{"formula": "initially bare wurtzite ZnO(10-10), after replacing 4.5 O per nm² by S", "case": "reaction O(surface) + H2S(g) → S(surface) + H2O(g), 1.34 nm² cell", "xc": "r2SCAN+rVV10", "remark": "not checked against measurements", "mean reaction energy between zero coverage and this coverage [eV]": -1.05, "ΔE_r averaged over the coverage interval starting at 3.0 nm⁻² and ending at this coverage [eV]": -0.73}
{"formula": "substitutional defect Au_Se in an unsupported 1T-PtSe2 sheet one monolayer thick", "xc": "HSE", "remark": "such sites, shapes and spins missed their lab check", "N_↑ − N_↓ (q = -1) [Bohr magnetons]": 2, "nearest-neighbor distance of the Au atom (to Pt) in the -1 charge state [Å]": 2.67, "Bader net charge on gold in charge state -1 [e]": 0.01}
{"formula": "diamond cubic silicon", "sg": "Fd-3m", "case": "point defect Ag_{Si}, charge 0, spin 1/2, about Cs symmetry, nucleus: Si with 4 Si at 2.35 to 2.36 Å, 6.71 Å from the atom with the most spin, mean of 2 alike", "xc": "HSE", "remark": "not the lowest state that a search found; not HSE06's ground state; may be spin-contaminated; sensitive to the k-mesh; rough, as it's sensitive to the k-mesh; the isotropic part lacks core polarization", "weakest principal silicon-29 hyperfine coupling [MHz]": -15.7, "²⁹Si A-tensor principal component of second-largest magnitude [MHz]": -16.2, "²⁹Si A-tensor eigenvalue of greatest magnitude [MHz]": -28.0}
{"formula": "pair of neutral Sc and Hf atoms in vacuum", "case": "lowest electronic state found, the interaction energy over the bare nuclei's repulsion", "xc": "scalar-relativistic r2SCAN", "remark": "not checked against measurements", "ratio of the interatomic potential to the unscreened nuclear Coulomb repulsion at 0.3 Å": 0.118, "ratio of the interatomic potential to the unscreened nuclear Coulomb repulsion at 0.35 Å": 0.0917, "ratio of the interatomic potential to the unscreened nuclear Coulomb repulsion at 0.4 Å": 0.0717, "ratio of the interatomic potential to the unscreened nuclear Coulomb repulsion at 0.45 Å": 0.0562, "ratio of the interatomic potential to the unscreened nuclear Coulomb repulsion at 0.5 Å": 0.0445, "ratio of the interatomic potential to the unscreened nuclear Coulomb repulsion at 0.6 Å": 0.0291}